[transition-state theory on r2SCAN+rVV10] (2×2) oxygen-covered Ru(0001) surface (¼ ML in threefold hcp sites), reaction MoF6 → MoF5* + F*, 1.01 nm² supercell, gas pressure 10 Pa (remark: this method missed its lab check on sticking probabilities; a structure isn't fully relaxed; the product can fall back, so it assumes a further step that takes 1 s): lg(r_net / s⁻¹) per site, competing pathways excluded, T = 150 °C = 4.2, lg(r_net / s⁻¹) per site, competing pathways excluded, T = 250 °C = 4.2, lg(r_net / s⁻¹) per site, competing pathways excluded, T = 350 °C = 3.0, lg(r_net / s⁻¹) per site, competing pathways excluded, T = 450 °C = 1.0
[CCSD(T)//ωB97X-D3(BJ)] the gas-phase dissociative ionization e⁻ + TeH(OSiMe3) → Te(OSiMe3) + H⁺ + 2 e⁻ (remark: not checked against measurements): thermochemical threshold at 0 K = 16.20 eV